vanadium triiodide (VI3) in C2/m
functional: DFT (PBEsol)
largest local spin magnetic moment μ_spin: 1.915 μ_B

K5H4Br in R-3m
functional: PET-MAD-S 1.6 (machine-learned potential)
E_f: -0.63 eV/atom

In4P2BiSb in Pmm2, uniaxially strained by -1.5% along [100]
functional: r2SCAN meta-GGA
atomic volume: 30.7 Å³/atom

Ti3Si5Ge in C2, uniaxially strained by -2.25% along [100]
functional: DFT (PBEsol)
electronic DOS in a window of about ±0.2 eV centered on the Fermi energy: 0.417 states/eV per atom
energy relative to the unstrained structure: 7.256 meV/atom
σ (uniaxial, tension positive): -7.480 GPa

ScSbSe3, 2D form, in-plane strain: -0.8%, biaxial
functional: DFT (PBEsol)
CBM effective mass: 0.19 m_0

Zr8Co2N in C2/m, uniaxially strained by -2.4% along [010]
functional: DFT (PBEsol)
atomic volume: 18.1 Å³/atom

MgCdZnSe3 in P63mc, 3 GPa
functional: WC
calculated lowest direct bandgap: 1.037 eV

Li2Ti7Nb6O30 in P3, uniaxially strained by -4.5% along [1-100]
functional: HSE06 hybrid DFT
atomic volume: 11.5 Å³/atom